Computed values

Calculations on C18H18OSi [P21] with HSE06 hybrid DFT yield a calculated bandgap energy of 3.97 eV.

With r2SCAN meta-GGA, we obtain for lutetium niobate (LuNbO4) [C2/m] a calculated bandgap energy of 3.76 eV.